DFT results

compound, case, theory, remark, "energy of the oxygen vacancy filling reaction with half a molecule of F₂ (defect charge 0 unfilled and +1 filled, Fermi level at the conduction band minimum, negative if favoured) [eV]", "energy of the oxygen vacancy filling reaction with half a molecule of F₂ (defect charge +2 unfilled and +1 filled, Fermi level at the conduction band minimum, negative if favoured) [eV]"
fluorine-on-oxygen substitutional defect in InGaZnO₄ (amorphous), "O site originally coordinated by Ga (1.82 Å), Zn (2.01 Å) and In (2.11 Å)", HSE06 (relaxed in HSE06), a learned potential made the glass; not checked against measurements; one site in one model, -4.01, -4.53